When the band of the bend of H bonded to two Si (mixed with the bend of SiH bonded to two Si; the higher in wavenumber of 2 such; one mode per cell) at the reacting site after the step Cl* + H* → HCl(g) (with both atoms from the first of two neighbouring top atoms that aren't dimerised (SiH-Cl and SiH-H); each site atom also has an outer H) on Si(001)-2×1 with adsorbed H on all spectator sites (2.4 nm² surface cell) is calculated with PBEsol (remark: not checked against measurements; the product may have lower forms), the per-cell infrared absorption intensity for light polarized normal to the surface is 0.0 km/mol.
We ran HSE06-D3(BJ) on the band of the N-H stretch of NH2 bonded to Hf and Si (the lower in wavenumber of 2 such; one mode per cell) at the reacting site after the step N-H* + HfCl4 → N-HfCl3* + HCl on α-cristobalite SiO2(101) with 4.9 NH2 per nm² (1.6 nm² cell) (remark: not checked against measurements; one of several forms of this termination; the product may have lower forms) and found that its per-cell infrared absorption intensity for light polarized normal to the surface is 0.0 km/mol.
We ran r2SCAN+rVV10 on the band of the scissor of NH2 bonded to Hf and Si (one mode per cell) at the reacting site after the step N-H* + Hf(NEtMe)4 → N-Hf(NEtMe)3* + HNEtMe on β-Si3N4(0001) with 6.0 NH2 and 6.0 NH per nm² (1.5 nm² cell) (remark: not checked against measurements; the product may have lower forms) and found that its per-cell infrared absorption intensity for light polarized normal to the surface is 7.6 km/mol.